Computed values

Ba2LaSbO6 (R-3) by r2SCAN with HSE06 band edges => p-type Fermi-level pinning energy relative to the valence band maximum 1.12 eV, n-type doping limit below the CBM 1.80 eV
Zr3Zn3N (Fd-3m, cubic), single gold impurity atom by r2SCAN (remark: it replaces Zn) => ΔH_soln (at solute saturation) -0.09 eV, ΔV on adding the solute 2.4 Å³ per solute atom
FeAs2O (Pmc2_1, orthorhombic) by r2SCAN+rVV10 => energy cost of exfoliation per unit area (ΔE_exf) 20.9 meV/Å², E_exf 54 meV per atom, exfoliation energy relative to a lower-energy bulk stacking 24.5 meV/Å², depth of the monolayer valence band maximum below the vacuum level 4.43 eV, monolayer electron affinity χ 3.56 eV
rutile GeO2, F-for-O substitution next to a Si-for-Ge substitution (F(O)–Si(Ge)) by HSE06 => association energy for (F(O)-Si(Ge))^• formed from F(O)^• + Si(Ge)^× (positive = bound) 0.12 eV